Calculations on Be on Cd's site in Mg3CdTe4 (P-43m) (an ordered alloy) with DD-RSH-CAM yield a shortest Be–Te bond length, q = +2 of 2.40 Å and a magnitude of the Be displacement from its lattice site for defect charge +2 of 0.36 Å.